{"formula": "LaB12", "sg": "Fm-3m", "xc": "r²SCAN", "remark": "doubtful: it includes the strain energy of another functional's geometry", "formation energy [eV per atom]": -0.19}
{"formula": "Bi3SbTe6", "sg": "Cm, No. 8", "case": "ultrathin sheet, 1-layer", "xc": "r2SCAN+D3(BJ)-ATM", "remark": "doubtful: it includes the strain energy of another functional's geometry", "formation energy [eV per atom]": -0.18}
{"formula": "Pt2GeSi", "sg": "P21/m, No. 11", "xc": "PET-OMat-S (machine-learned potential)", "formation energy [eV per atom]": -0.57}
{"formula": "Na2CoFeF6", "sg": "C2/m, No. 12", "xc": "PBE", "formation energy [eV per atom]": -2.18}